We ran PBEsol on r2SCAN+rVV10 geometries on Ruddlesden-Popper Sr5Ti4O13 with 2 Al for Ti and 1 O vacancy in 2 formula units (lowest arrangement found, stress-free, space group C2, the ideal Ruddlesden-Popper cell's axes a ≤ b) (remark: this method missed its lab check) and found that its optical relative permittivity parallel to a is 5.24, its b-axis optical permittivity is 5.24 and its c-axis electronic dielectric constant is 5.10.
We ran PBEsol on r2SCAN+rVV10 geometries on Ruddlesden-Popper Sr$_4$Ti$_3$O$_{10}$ with 2 K_Sr + 2 Ta_Ti in a supercell of 2 formula units (most stable configuration found, zero-stress relaxation, SG C2, axes a ≤ b as in the ideal Ruddlesden-Popper cell) (remark: this method missed its lab check; the Ruddlesden-Popper cell can't hold tilts that may lower it) and found that its optical relative permittivity parallel to a is 5.23, its b-axis optical permittivity is 5.23 and its c-axis electronic dielectric constant is 4.78.
When anatase TiO2 with 1 Zn for Ti and 1 W for Ti in 16 formula units (lowest arrangement found, stress-free, space group Pmm2, the ideal anatase cell's axes a ≤ b) is calculated with PBEsol on r2SCAN+rVV10 geometries (remark: this method missed its lab check), the optical relative permittivity parallel to a is 6.71, the b-axis optical permittivity is 6.64 and the c-axis electronic dielectric constant is 6.01.
We ran DFT (LDA) on perovskite BaZrO$_3$ with 2 substitutional N_O and 1 V_O in 8 formula units (lowest-energy configuration found, zero stress, space group P1, pseudocubic axes with a ≤ b ≤ c) (remark: the same calculation in PBEsol on the r2SCAN+rVV10 structure missed its lab check) and found that its optical relative permittivity parallel to a is 5.07, its b-axis optical permittivity is 5.30 and its c-axis electronic dielectric constant is 5.23.
When perovskite BaTiO$_3$ with Ba partly replaced by 1 Bi and 1 K in 8 formula units (stress-free monoclinic Cm phase, most stable ordering found, pseudocubic frame with a ≤ b ≤ c) is calculated with DFT (PBEsol) (remark: the same calculation in PBEsol on the r2SCAN+rVV10 structure missed its lab check; functionals give different space groups), the optical relative permittivity parallel to a is 6.28, the b-axis optical permittivity is 6.28 and the c-axis electronic dielectric constant is 5.55.
We ran PBEsol on r2SCAN+rVV10 geometries on NaCl-type MgO supercell (16 f.u.) with 2 Sc substituting for Mg and 1 Mg vacancy (lowest arrangement found, stress-free, space group Fmm2, pseudocubic axes a ≤ b ≤ c) (remark: this method missed its lab check) and found that its optical relative permittivity parallel to a is 3.43, its b-axis optical permittivity is 3.43 and its c-axis electronic dielectric constant is 3.43.
When perovskite BaZrO$_3$ with 1 Ba substituting for Zr and 1 O vacancy per 8 formula units (lowest-energy configuration found, zero stress, space group P1, pseudocubic axes with a ≤ b ≤ c) is calculated with DFT (PBEsol) (remark: the same calculation in PBEsol on the r2SCAN+rVV10 structure missed its lab check), the optical relative permittivity parallel to a is 4.82, the b-axis optical permittivity is 4.87 and the c-axis electronic dielectric constant is 4.88.
When perovskite BaZrO$_3$ with 1 Sc_Zr and 1 Nb_Zr substitutions in 8 formula units (most stable configuration found, fully relaxed, C2/m symmetry, pseudocubic a ≤ b ≤ c) is calculated with DFT (LDA) (remark: the same calculation in PBEsol on the r2SCAN+rVV10 structure missed its lab check), the optical relative permittivity parallel to a is 5.00, the b-axis optical permittivity is 5.04 and the c-axis electronic dielectric constant is 5.04.
When perovskite BaZrO$_3$ with 1 Y_Zr and 1 Ta_Zr substitutions in 8 formula units (most stable configuration found, fully relaxed, P4/m symmetry, pseudocubic a ≤ b ≤ c) is calculated with PBEsol on r2SCAN+rVV10 geometries (remark: this method missed its lab check), the optical relative permittivity parallel to a is 4.88, the b-axis optical permittivity is 4.88 and the c-axis electronic dielectric constant is 4.92.